{"compound": "Ir3Rh", "space_group": "Pm-3m", "method": "r2SCAN meta-GGA", "atomic volume [A^3/atom]": 14.1}
{"compound": "B2 CuSc", "space_group": "Pm-3m, no. 221", "method": "r2SCAN meta-GGA", "remark": "without LO-TO splitting", "top zone-centre optical mode [cm⁻¹]": 193}
{"compound": "AlAs2In2Sb", "space_group": "I-4m2, no. 119", "method": "MACE-MPA-0 (machine-learned potential)", "atomic volume [A^3/atom]": 29.3}
{"compound": "GeC (germanium carbide)", "space_group": "R-3m, no. 166", "method": "r2SCAN+D3(BJ)", "me* [m0]": 0.30}